DFT results

According to r2SCAN molecular dynamics, the recoil ejection of GeH from the surface of H-terminated Si0.5Ge0.5(100)-(2×1) (one H per dimer atom) (kick 25° from the outward normal at a random open azimuth to the group GeH as a whole, which has 2 Ge-Ge and 1 Ge-Si bonds to the surface and whose Ge lies 1.45 Å below the highest atom, 1.22 nm² cell at 0 K, one trajectory after a recoil of 8.49 eV) has a magnetisation integrated within the GeH group's atomic spheres at t = 12.76 fs of 0.00 μB, a magnetisation integrated within the GeH group's atomic spheres at t = 25.32 fs of 0.00 μB, a magnetisation integrated within the GeH group's atomic spheres at t = 42.85 fs of 0.00 μB, a magnetisation integrated within the GeH group's atomic spheres at t = 62.13 fs of 0.00 μB, a magnetisation integrated within the GeH group's atomic spheres at t = 87.62 fs of 0.25 μB and a magnetisation integrated within the GeH group's atomic spheres at t = 119.79 fs of 0.27 μB.